Computed values

Crystal & Space group & Theory & Shear modulus (VRH average) [GPa] & VRH Young's modulus [GPa] & ω_max(Γ) of the simulation cell [cm^-1] & E_mix (ref. Cs2Ca2AsSb and Rb2Ca2AsSb, both P4mm) [meV per atom] & Poisson's ratio (Hill) & Polycrystalline longitudinal elastic wave velocity v_l [km s⁻¹] \\
\hline
CsRb3Ca4As2Sb2 & #107 & SevenNet-0+D3(BJ) (machine-learned potential) & 7.39 & 19.68 & 207.5 & 2.476 & 0.331 & 2.896 \\